Calculated properties

At the r2SCAN meta-GGA level, the (10-10) surface of Ta<sub>2</sub>MoN<sub>3</sub> (tantalum molybdenum nitride) (P-62m, no. 189) shows a WF of 4.62 eV.
According to r2SCAN meta-GGA, Cu<sub>2</sub>SiS<sub>3</sub> (C2, no. 5) has a formation energy from the elements of -0.52 eV per atom.